bilayer of α-In2Se3-type Ga2S3 (fourfold side down) on α-In2Se3-type Ga2S3 (fourfold side up) with its upper layer shifted 5/12 of the cell's long diagonal from AcBbA AcCbA stacking, sites lettered from the bottom, anions in capitals, AcBbA BaAcB is at 1/3 | r2SCAN+rVV10 (remark: not checked against measurements) | energy relative to AcBbA BaAcB stacking 7.55 meV per unit cell | perpendicular distance between facing atomic planes of neighbouring layers 3.268 Å
bilayer of α-In2Se3-type Ga2Se3 (fourfold side down) on α-In2Se3-type Ga2Se3 (fourfold side up) in AcBbA CbBaC stacking, site order: bottom to top, uppercase = anion | r2SCAN+rVV10 (remark: not checked against measurements) | energy relative to AcBbA BaAcB stacking -0.93 meV per unit cell | perpendicular distance between facing atomic planes of neighbouring layers 3.283 Å | rigid-layer LBM frequency 21.3 cm⁻¹
bilayer of α-In2Se3-type In2S3 (fourfold side down) on α-In2Se3-type In2S3 (fourfold side up) in AcBbA CbBaC stacking, site order: bottom to top, uppercase = anion | LDA (remark: not checked against measurements; a layer's own planes slip at some shifts, so it may keep its form only by symmetry) | energy relative to AcBbA BaAcB stacking -0.88 meV per unit cell | perpendicular distance between facing atomic planes of neighbouring layers 2.775 Å | frequency of the shearing vibration between rigid layers 16.6 cm⁻¹ | rigid-layer LBM frequency 24.5 cm⁻¹
bilayer of α-In2Se3 (fourfold side down) on α-In2Se3 (fourfold side up) midway between AcBbA BaAcB and AcBbA CbBaC stacking, site order: bottom to top, uppercase = anion | r2SCAN+rVV10 (remark: not checked against measurements) | energy relative to AcBbA BaAcB stacking 19.29 meV per unit cell | perpendicular distance between facing atomic planes of neighbouring layers 3.275 Å